Q: What does MACE-MPA-0 (machine-learned potential) give for tetragonal Re2CrO9 (P4/mmm)?
A: The atomic volume is 13.6 Å^3/atom.

Q: What does PBE0@PBE give for a nanosheet of PtTe2 (+2.25% uniaxial strain along a shortest lattice vector)?
A: The calculated minimum direct band gap is 1.788 eV.